Computed values

crystal  space group  functional  calculated E_gap [eV]
PdRhZr₂  Amm2, no. 38  r2SCAN  0.00